DFT results

monoclinic LiGe2Te3 in C2/m, neutral V_Ge, Ge-rich conditions by r2SCAN+rVV10 -> E_f 0.5 eV
cubic Mg3CdTe4 in P-43m, neutral V_Cd, Cd-rich conditions by r2SCAN+rVV10 -> E_f 3.5 eV
monoclinic Cu2InSe3 in Cc, neutral V_In, In-rich conditions by r2SCAN+rVV10 -> E_f 3.2 eV
triclinic Ba5Ti2N6 in P-1, neutral V_N, N-rich conditions by DFT-r2SCAN -> E_f 3.3 eV